Calculated properties

When YMnAl (Imma) is calculated with DFT (r2SCAN), the avg. Bader vol. (Y) is 17.2 Å^3, the avg. Bader vol. (Mn) is 21.3 Å^3 and the avg. Bader vol. (Al) is 21.9 Å^3.
When Eu2GdOsO6 (R-3) is calculated with hybrid DFT (HSE06), the calculated lowest direct bandgap is 0.37 eV.
We ran r2SCAN+rVV10 on Li2SrPbSb2 (P-3m1) and found that its electron DOS mass mde is 0.57 m_e, its effective density of states at the conduction band edge at room temperature is 1.1e+19 per cm³, its energy separation between the two lowest conduction bands is 1.27 eV, its mh* is 0.29 m_e, its mdh* is 1.4 m_e and its hole effective density of states (Nv) at room temperature is 4.4e+19 per cm³.
We ran DFT (r2SCAN) on Sr6Pt11Sn12 (Ibam) and found that its calculated band gap including spin-orbit coupling is 0.00 eV.
We ran DFT (r2SCAN) on YRhSn3 (I4mm) and found that its ħω_p is 3.43 eV, its root mean square (RMS) electron velocity on the Fermi surface is 5.96 ×10⁵ m/s, its product of electrical resistivity ρ and carrier mean free path λ is 26.1 ×10⁻¹⁶ Ω m², its smallest principal plasma frequency is 3.41 eV, its ωp,max is 3.44 eV and its ρλ along the most favorable axis is 23.5 ×10⁻¹⁶ Ω m².
We ran DFT (r2SCAN) on Hf2PdPt9 (P4/mmm) and found that its density of states at the Fermi level is 0.80 per eV per atom.
We ran r2SCAN+rVV10 on PdAuTe4 (C2/m) and found that its palladium 4d density of states at the Fermi energy per eV per palladium atom is 0.33, its gold 5d density of states at the Fermi energy per eV per gold atom is 0.14, its tellurium 5s density of states at the Fermi energy per eV per tellurium atom is 0.025 and its tellurium 5p density of states at the Fermi energy per eV per tellurium atom is 0.45.
When LaRhPdGa2 (P4/nmm) is calculated with DFT (r2SCAN), the product of resistivity and electron mean free path along the least favourable axis is 28.5 ×10⁻¹⁶ Ω m².
When Na2Sn3F8 (P1) is calculated with DFT (r2SCAN), the E_f is -2.55 eV per atom.
We ran DFT (r2SCAN) on Eu2Ta2O7 (Cmcm) and found that its Re εr at 633 nm wavelength is 3.6 and its optical dielectric constant (imaginary part, 633 nm) is 1.4.
We ran DFT (r2SCAN) on NiZr2Se4 (Cm) and found that its ⟨q_Bader⟩(Ni) is 0.16 e, its ⟨q_Bader⟩(Zr) is 1.92 e and its ⟨q_Bader⟩(Se) is -1.00 e.
We ran DFT (r2SCAN) on LaIr2B2N (I4/mmm) and found that its DOS(EF) (with SOC) is 0.18 per eV per atom and its cohesive energy with SOC is 6.68 eV per atom.
When YAu4ZnAl2 (R-3m) is calculated with DFT (r2SCAN), the aluminum electric field gradient (Vzz) is 1.56 ×10²¹ V/m², the asymmetry parameter of the electric field gradient at Al is 0.00, the size of the Al NMR quadrupolar coupling CQ is 5.53 MHz and the highest Al NQR frequency is 1.66 MHz.
We ran DFT (r2SCAN) on SrAu5Sn2 (Immm) and found that its calculated band gap including spin-orbit coupling is 0.00 eV.
When GdTiGe (P4/nmm) is calculated with DFT (r2SCAN), the max. atomic-sphere spin moment ms is 7.31 Bohr magnetons.
We ran DFT (r2SCAN) on Ni3Sb (Pm-3m) and found that its avg. Bader vol. (Ni) is 11.3 Å^3 and its avg. Bader vol. (Sb) is 16.3 Å^3.